| Formula | Space group | lab value | Theory | Result |
|---|---|---|---|---|
| ScGa2N3 | R3m | - | r2SCAN | density 5.37 g/cm³; energy above competing phases 139 meV/atom; cohesive energy 5.04 eV/atom |
| hexagonal GeMnNi | - | - | r2SCAN | density 7.89 g/cm³; cohesive energy 4.21 eV/atom; states at Fermi level 0.306 per eV per atom |
| CoWO3(BO3) | P-3 | - | r²SCAN+U | density 6.33 g/cm³; energy above competing phases 96 meV/atom |
| cubic BaF<sub>6</sub>Si | F-43m | BaF6Si (R-3m): density 4.279 g/cm³ (listed as specific gravity) | r2SCAN | density 3.67 g/cm³; energy above competing phases 48 meV/atom; cohesive energy 5.29 eV/atom |